We ran harmonic transition-state theory on RPBE//rev-vdW-DF2 on the reaction SiHI2* → SiI2* + H* on Si/Ti-terminated Ti5Si3(0001) (remark: the program warned about an electronic state) and found that its log10 kf(200 °C) in s⁻¹ is 8.6, its log10 kf(300 °C) in s⁻¹ is 9.4, its log10 kf(400 °C) in s⁻¹ is 10.0 and its log₁₀(k_−1/s⁻¹), reverse step, per site with θ = 1 for each reacting adsorbate, T = 300 °C is 1.7.
We ran r2SCAN+rVV10 on a Cl atom (bonded to 3 Rh of the surface) of the adsorbed product of the step TaCl5 → TaCl4* + Cl* on bare Rh(111) (coverage 1.01 per nm²) (remark: the product may have lower forms) and found that its shortest adsorbate–surface Cl–Rh distance is 2.43 Å, its distance from Cl to the farthest surface Rh atom bonded to it is 2.44 Å and its vertical position with respect to the top non-H surface atom prior to adsorption is 1.9 Å.